Computed values

r2SCAN+rVV10 predicts that a surface Si atom (bonded to Si and 4 Ti, and to Mo of the adsorbate; 0.1 Å below the adsorbate-free surface's top heavy atom; one of 2 alike) beside intact adsorbed MoCl5 on bare C54-TiSi2(001) (coverage 0.64 per nm²) (remark: the thin slab distorts; the surface is metastable, as it has a lower form; at best metastable, as a reacted form is lower) has a bond length Si-Si of 2.44 Å, a shortest bond length Si-Ti of 2.55 Å, a longest bond length Si-Ti of 2.82 Å and a bond length Si-Mo (to the adsorbate) of 2.50 Å.